First-principles data

With r²SCAN+rVV10, we obtain for the inverse perovskite Ba3SiO (001) surface an E_vac − E_VBM of 1.83 eV. Calculations on the rhombohedral LiPd2ScTe2 (0001) surface [R-3m] with r²SCAN+rVV10 yield an E_vac − E_VBM of 2.94 eV.